HISS+SOC run on SrPdCd4 (P-6m2, no. 187), fixed SrPdAg4 cell finished: N(E) within ~0.2 eV of E_F = 0.418 states/eV per atom
PBEsol+SOC run on TiFeB2 (Amm2) finished: N(E) within ~0.2 eV of E_F = 0.459 states/eV per atom, max. atomic spin moment m_s = 1.711 μB, largest orbital moment magnitude on any atom = 0.023 μB
DFT (PBEsol) run on Au2AgCu2Sn (P-4m2, no. 115) finished: N(E) within ~0.2 eV of E_F = 0.369 states/eV per atom, elastic tensor component C11 = 96.88 GPa, elastic tensor component C12 = 101.9 GPa, elastic tensor component C13 = 98.63 GPa, elastic tensor component C33 = 157.5 GPa, elastic tensor component C44 = 24.48 GPa
AM05 run on TaSi2C3 (P3m1), +1% uniaxial strain along [0001] finished: N(E) within ~0.2 eV of E_F = 0.408 states/eV per atom, strain energy = 1.503 meV atom⁻¹, tension-positive uniaxial stress = 3.957 GPa